Cu substituting for Co (next to 1 Co, 3 Mn and 4 Si) in Mn3Co3Si2 (space group R-3m) (16.7% Cu) was studied in PBE, where its a-axis length equals 3.986 Å, its lattice parameter c equals 20.01 Å, its ⟨d⟩ from the doped site to its 8 NNs equals 2.464 Å and its relative change in volume per atom equals 1.806 %.
Ba2TiMnSb4 (space group I-4m2) was studied in PBEsol (remark: doubtful), where its net spin moment equals 0.38 μB/atom.